Computed values

C₂GeSi₁₁Sn₂ (Cm)
functional: PBEsol
formation energy: 0.32 eV/atom

zirconium tantalum carbide ZrTa₂C₃ (P3̄m1), (101̄0)-oriented surface, 11.0 Å film
functional: PBEsol
surface energy: 3.96 J/m2

titanium tantalum silicide TiTaSi₄ (F222)
functional: LDA
density of states within about 0.2 eV of the Fermi level: 0.262 states/eV per atom

GaInSSe (P3m1), sheet, 2 layers
functional: HSE06@PBE
calculated smallest direct gap: 1.952 eV

cadmium mercury telluride CdHg₂Te₃ (Imm2), (010)-oriented surface, 13.8 Å film
functional: r2SCAN
calculated smallest direct gap: 0.895 eV

Be₂SeTe (Cm)
functional: LDA
energy of mixing from BeSe and BeTe in the F-43m structure: 27.58 meV/atom

zinc blende InP, (110)-oriented surface, 12.5 Å film
functional: LDA
remark: doubtful: it includes the strain energy of another functional's geometry
surface energy: 0.82 J/m2
expt.: surface energy 0.86 J/m² (single crystal, (110) face, indentation bend fracture)

TiAl2 (Cmmm), (100) surface, 9.8 Å film
functional: PBE
work function: 4.19 eV

MgO (Fm-3m), (110) surface, 7.5 Å film
functional: LDA
remark: doubtful: it includes the strain energy of another functional's geometry
surface energy: 2.50 J/m2
expt.: MgO (Fm-3m): mean surface energy 1.04 J/m² (powder, smoke particles, heat of solution)

RuRhAl₂ intermetallic (P4/mmm)
functional: PBEsol
lattice constant a: 4.196 Å
lattice constant c: 2.981 Å

CGeSi₂ (P3m1), (112̄0)-oriented surface, 5.2 Å film
functional: PET-OMat-S (machine-learned potential)
surface energy: 0.65 J/m2

HfGeZrTiO8 (P2)
functional: HSE06
calculated band gap: 4.65 eV

cubic PSn, nickel at the phosphorus position (NiP), 1 in 16
functional: PBEsol
substitution energy: 0.44 eV

hafnium tantalum carbide HfTa₂C₃ (P3̄m1), neutral tantalum vacancy (VTa), 24-atom cell, from the pure elements
functional: LDA
remark: doubtful: it includes the strain energy of another functional's geometry
formation energy: 6.22 eV

hafnium nitride Hf₃N₄ (I4̄3d), neutral interstitial copper atom (Cuᵢ), 28-atom cell
functional: rSCAN
calculated widest gap near the Fermi level: 1.960 eV
calculated gap between filled and empty levels: 0.000 eV
expt.: undoped Hf3N4 (cubic (c-Hf3N4), I-43d): band gap 1.8 eV

Mo₂Co intermetallic (I4/mcm)
functional: PBEsol
density of states within about 0.2 eV of the Fermi level: 1.056 states/eV per atom
shear modulus (Hill average): 118.1 GPa
Young's modulus (Hill average): 311.5 GPa
elastic constant C11: 428.4 GPa
elastic constant C12: 231.0 GPa
elastic constant C13: 196.9 GPa